First-principles data

According to LDA, a neutral Al-on-Cu antisite in MnCuAl4 in I422 (24-atom cell) has a density of states within about 0.4 eV of the Fermi level of 0.496 states/eV per atom, a spin polarisation near the Fermi level of 22.89 %, a net spin moment of the cell of 5.232 μB and a largest spin moment on one atom of 1.334 μB.

According to PBEsol, Hf_{Zr} in cadmium zirconate (CdZrO3) in R3c (substitution level 1/6) has a lattice constant a of 5.547 Å, a lattice constant c of 14.47 Å, a mean distance from the doped site to its 6 nearest neighbours of 2.086 Å and a change in volume per atom of -0.367 %.

According to r²SCAN, Bi substituting for Sn in SnSi3CGe3 in Pmm2 (1 in 4) has a substitution energy of 0.7 eV.

According to LAK, neutral P_{In} in CuPt-ordered In0.5Ga0.5P in R3m (cell size N_atoms = 28) has a theoretical widest gap near the Fermi level of 1.056 eV and a theoretical gap between filled and empty levels of 0.764 eV. Experiment gives undoped In0.5Ga0.5P (CuPt-ordered, R3m) a band gap of 1.85 eV (298 K, ordered alloy, smallest gap observed).

At the AM05 level, the (001) surface of GaAlS3 in C2/m (13.5 Å film) (remark: doubtful: it includes the strain energy of another functional's geometry) shows a surface energy of 0.7 J/m².

According to SCAN, the (100) surface of gallium orthophosphate (GaPO4) in I-4 (7.4 Å thick) has an electron affinity of 5.3 eV.

At the MACE-MPA-0 (machine-learned potential) level, HfTaC2 in P4/mmm shows a lowest optical phonon at the zone centre (negative if imaginary) of 140.0 cm⁻¹.

According to PBE, neutral v_{In} (10-fold site) in KCo2In9 in P6/mmm (24-atom supercell, elemental reference states) has a formation energy of 1.1 eV.

According to PBEsol, C_{N} in rhenium nitride tetrachloride (ReNCl4) in I4 (substitution level 1/4) has a net spin moment of the cell of 0.998 μB and a largest spin moment on one atom of 0.346 μB.

At the SCAN level, the ordered Cd0.5Hg0.5S0.5Se0.5 (11-20) surface in R3m (8.5 Å thick) (remark: doubtful: it includes the strain energy of another functional's geometry) shows a surface energy of 0.3 J/m².

According to PBEsol, Cd_{Hg} in LaHg in P4/mmm (biaxial ε_∥ = +3% on (001), 25% Cd) has a lattice constant a of 3.957 Å, a lattice constant c of 3.667 Å, a mean distance from the doped site to its 14 nearest neighbours of 3.566 Å and a change in volume per atom of 0.296 %.

According to r²SCAN, neutral v_{Se} (site 2 of 4) in ordered W0.75Mo0.25Se2 in Imm2 (cell size N_atoms = 24) has a theoretical widest gap near the Fermi level of 0.691 eV and a theoretical gap between filled and empty levels of 0.691 eV.

At the PBE+D3(BJ) level, Sb4SeS3I4 in Pm shows a formation energy of -0.5 eV per atom.

According to PBE, the (010) surface of AgCuAl in Imm2 (7.9 Å film) (remark: doubtful: it includes the strain energy of another functional's geometry) has a surface energy of 1.4 J/m².

According to HSE06@PBE, the ordered Sn0.5Ge0.5Te (010) surface in Cm (4.3 Å thick) has an ionization energy of 4.5 eV.

At the HSE06 level, the (11-20) surface of strontium cerium oxide (SrCeO3) in P3m1 (5.7 Å thick) shows an electron affinity of 1.4 eV.

According to optB88-vdW, ordered W0.5Mo0.5O3 in Amm2 has a volume of 13 Å³ per atom.

At the HSE06 level, a two-dimensional crystal of ordered Sb2Se0.5S0.5Te2 (remark: doubtful) shows an ionization energy of 5.8 eV.

At the r2SCAN+rVV10 level, Sc2Ge2S5 in P-3m1 shows a lattice constant a of 3.760 Å, a lattice constant c of 15.15 Å, a density of 3.541 g/cm³, a mean distance to the nearest neighbour of 2.589 Å and a mean spacing of the layers of 15.15 Å.

According to PBE, Ge_{Al} (site 1 of 2) in ordered AlTa0.25Nb0.75O4 in Immm (substitution level 1/4) has a net spin moment of the cell of 0.972 μB and a largest spin moment on one atom of 0.489 μB.

At the r2SCAN+rVV10 level, SrCaTiRuO6 in Pmmm (remark: doubtful: it includes the strain energy of another functional's geometry) shows an energy of mixing from Sr2TiRuO6 and Ca2TiRuO6 in the P4/mmm structure of 0.871 meV/atom.

At the LDA level, a two-dimensional crystal of ordered Hf0.5Zr0.5S0.5Se1.5 in Pm (1L nanosheet) (remark: doubtful: it includes the strain energy of another functional's geometry) shows a formation energy of -1.4 eV per atom.

At the LAK level, the ordered AlAs0.4Sb0.6 (100) surface in I-4m2 (4.2 Å thick) (remark: doubtful: it includes the strain energy of another functional's geometry) shows a surface energy of 0.6 J/m².

At the HSEsol level, In4Ga4As4Bi3Sb in R3m shows a theoretical band gap of 0.0 eV.